Computed values

Ru5Rh4 (I4/mmm) by DFT (r2SCAN) -> unscreened Drude plasma frequency ħω_p 6.44 eV, minimum unscreened ħω_p over polarizations 6.08 eV, energy of the lowest plasmon mode 9.71 eV, Q_LSP (−ε′/ε″) at 633 nm 0.79, total solar absorptance of an opaque surface 18 %, light transmittance τv of a 10 nm layer 7 %
W₄Mo₃ (C2/m) by DFT (r2SCAN) -> unscreened Drude plasma frequency ħω_p 7.47 eV, minimum unscreened ħω_p over polarizations 7.24 eV, energy of the lowest plasmon mode 10.70 eV, total solar absorptance of an opaque surface 36 %, light transmittance τv of a 10 nm layer 16 %, spectral extent of optical hyperbolicity 0.00 eV
Rh3Zn3Sb (R-3m) by DFT (r2SCAN) -> unscreened Drude plasma frequency ħω_p 3.73 eV, minimum unscreened ħω_p over polarizations 3.65 eV, energy of the lowest plasmon mode 13.92 eV, Q_LSP (−ε′/ε″) at 633 nm 0.43, total solar absorptance of an opaque surface 40 %, light transmittance τv of a 10 nm layer 25 %
Ca3YS4 (Pmmm) by DFT (r2SCAN) -> unscreened Drude plasma frequency ħω_p 3.32 eV, minimum unscreened ħω_p over polarizations 2.95 eV, energy of the lowest plasmon mode 1.69 eV, above-plasmon transparency window width 2.27 eV, total solar absorptance of an opaque surface 68 %, light transmittance τv of a 10 nm layer 94 %
Ca₄ZrTa₃N₈ (R3̄m) by DFT (r2SCAN) -> unscreened Drude plasma frequency ħω_p 4.71 eV, minimum unscreened ħω_p over polarizations 3.85 eV, energy of the lowest plasmon mode 1.79 eV, above-plasmon transparency window width 0.00 eV, total solar absorptance of an opaque surface 53 %, light transmittance τv of a 10 nm layer 73 %
Y₅Si₂Bi₂ (Cmce) by r2SCAN+rVV10 -> unscreened Drude plasma frequency ħω_p 1.85 eV, minimum unscreened ħω_p over polarizations 1.22 eV, energy of the lowest plasmon mode 14.43 eV, total solar absorptance of an opaque surface 56 %, light transmittance τv of a 10 nm layer 32 %, spectral extent of optical hyperbolicity 0.00 eV
TlAgSbBr6 (P-31c) by r2SCAN+rVV10 -> unscreened Drude plasma frequency ħω_p 1.44 eV, minimum unscreened ħω_p over polarizations 1.24 eV, energy of the lowest plasmon mode 1.05 eV, above-plasmon transparency window width 1.08 eV, total solar absorptance of an opaque surface 80 %, light transmittance τv of a 10 nm layer 83 %
ZrTi3 (Cmcm) by DFT (r2SCAN) -> unscreened Drude plasma frequency ħω_p 3.54 eV, minimum unscreened ħω_p over polarizations 3.45 eV, energy of the lowest plasmon mode 9.39 eV, total solar absorptance of an opaque surface 38 %, light transmittance τv of a 10 nm layer 16 %, spectral extent of optical hyperbolicity 0.00 eV
LaAg₆Ga₂ (P4/mmm) by DFT (r2SCAN) -> unscreened Drude plasma frequency ħω_p 4.87 eV, minimum unscreened ħω_p over polarizations 4.79 eV, energy of the lowest plasmon mode 8.90 eV, Q_LSP (−ε′/ε″) at 633 nm 0.82, total solar absorptance of an opaque surface 30 %, light transmittance τv of a 10 nm layer 30 %
Cr2B (I4/mcm) by DFT (r2SCAN) -> unscreened Drude plasma frequency ħω_p 4.28 eV, minimum unscreened ħω_p over polarizations 3.57 eV, energy of the lowest plasmon mode 9.04 eV, Q_LSP (−ε′/ε″) at 633 nm 0.10, total solar absorptance of an opaque surface 39 %, light transmittance τv of a 10 nm layer 16 %
Pt2AgIn2 (P4/mbm) by DFT (r2SCAN) -> unscreened Drude plasma frequency ħω_p 6.12 eV, minimum unscreened ħω_p over polarizations 5.49 eV, energy of the lowest plasmon mode 10.35 eV, Q_LSP (−ε′/ε″) at 633 nm 0.47, total solar absorptance of an opaque surface 35 %, light transmittance τv of a 10 nm layer 26 %
Mg8Au2In (Imm2) by DFT (r2SCAN) -> unscreened Drude plasma frequency ħω_p 5.71 eV, minimum unscreened ħω_p over polarizations 5.50 eV, energy of the lowest plasmon mode 10.91 eV, Q_LSP (−ε′/ε″) at 633 nm 1.2, total solar absorptance of an opaque surface 24 %, light transmittance τv of a 10 nm layer 19 %
CaYIrAg (P4mm) by DFT (r2SCAN) -> unscreened Drude plasma frequency ħω_p 5.03 eV, minimum unscreened ħω_p over polarizations 4.76 eV, energy of the lowest plasmon mode 11.31 eV, Q_LSP (−ε′/ε″) at 633 nm 0.66, total solar absorptance of an opaque surface 37 %, light transmittance τv of a 10 nm layer 42 %
La₂Ir₃PtSb₄ (P4̄m2) by DFT (r2SCAN) -> unscreened Drude plasma frequency ħω_p 3.78 eV, minimum unscreened ħω_p over polarizations 2.65 eV, energy of the lowest plasmon mode 15.90 eV, total solar absorptance of an opaque surface 49 %, light transmittance τv of a 10 nm layer 36 %, spectral extent of optical hyperbolicity 0.00 eV
cubic Laves phase LuAl₂ by DFT (r2SCAN) -> unscreened Drude plasma frequency ħω_p 4.35 eV, energy of the lowest plasmon mode 15.38 eV, total solar absorptance of an opaque surface 39 %, light transmittance τv of a 10 nm layer 11 %, ⟨ε2^inter⟩ (800–2500 nm) 30
ScTe (P4/nmm) by r2SCAN+rVV10 -> unscreened Drude plasma frequency ħω_p 3.57 eV, minimum unscreened ħω_p over polarizations 1.73 eV, energy of the lowest plasmon mode 16.82 eV, total solar absorptance of an opaque surface 60 %, light transmittance τv of a 10 nm layer 65 %, spectral extent of optical hyperbolicity 0.47 eV